First-principles data

Compound & Space group & Case & Functional & Remark & Result \\
\hline
C54 titanium disilicide & Fddd, #70 & - & r2SCAN meta-GGA & - & elongation of the equilibrium crystal habit 1.08; flatness of the crystal's equilibrium form 1.17; area fraction of the dominant facet family in the Wulff shape 57 %; area-averaged γ of the equilibrium crystal shape (ECS) 1.755 J/m^2; energy of formation for a particle 5 nanometres in size -0.329 eV/atom; sphericity of the equilibrium crystal shape 0.94 \\
RbGd2CuSe4 & Cmcm & - & HSE06 hybrid DFT & - & calculated direct gap E_g^dir 1.87 eV \\
Sr8GaAl11O24Se2 & P-4 & (102) surface & r2SCAN meta-GGA & - & surface energy 1.3 J/m^2 \\
tetragonal Ga2SiTe & I-42d, #122 & (110) slab & HSE06, as a correction to r²SCAN+rVV10 & - & HSE06 ionization potential 5.08 eV; EA (HSE06) 3.66 eV \\
tetragonal MgCdSi2P4 & I-42m, #121 & - & r2SCAN meta-GGA & - & net magnetization 0.0 μB per atom \\
HfSiO4 & I41/amd & neutral O vacancy & r²SCAN with the RPA's correction & - & energy to create a vacancy of the most electronegative constituent (RPA-corrected) 6.28 eV \\
monoclinic PbBiO(AsO4) & C2/m, #12 & - & HSE06 hybrid DFT & - & calculated direct gap E_g^dir 3.79 eV; calculated E_g^SOC 3.52 eV \\
chalcopyrite BeGeAs2 & - & - & r2SCAN meta-GGA & - & shear modulus of elasticity 58 GPa; modulus of elasticity 140 GPa \\
Nb3P & P42/n & no spin & r2SCAN meta-GGA & - & atomic volume 16 Å^3/atom \\
orthorhombic La4O4Se3 & Amm2, #38 & (100) slab & band alignment (HSE06, as a correction to r²SCAN+rVV10) & a learned potential puts a cut that couldn't be used 0.14 J/m² lower & HSE06 min(CBO, VBO) vs. CdTe -0.94 eV; HSE06 valence band offset (hole barrier) from CdTe at the most stable surface -0.94 eV; HSE06 conduction band offset relative to CdTe for the most stable surface 1.35 eV \\
rhombohedral BaSrO2 & R-3m, #166 & - & r²SCAN+rVV10 & - & ΔE_f -2.9 eV/atom \\
Er2(SeO3)3 & P-1 & - & HSE06 hybrid DFT & 4f levels left out & calculated direct gap E_g^dir 5.51 eV; calculated E_g^SOC 5.49 eV \\
rhombohedral Zn4TeSe3 & R3m, #160 & - & HSE06 hybrid DFT & - & calculated direct gap E_g^dir 1.48 eV \\
cubic Mg6TiO8 & Fm-3m, #225 & - & the study of doping limits (r²SCAN, against HSE06's band edges) & - & upper limit of the Fermi level under n-type doping, measured down from the CBM 0.40 eV; p-type doping limit relative to the valence band maximum 2.41 eV \\
tetragonal Bi2NiO6 & P42/mnm, #136 & - & HSEsol & - & calculated electronic band gap 0.8 eV \\
rhombohedral ZnCoF6 & R-3, #148 & - & HSE06 hybrid DFT & - & calculated direct gap E_g^dir 2.53 eV; density 3.76 g/cm^3; formation energy with respect to competing phases 61 meV/atom \\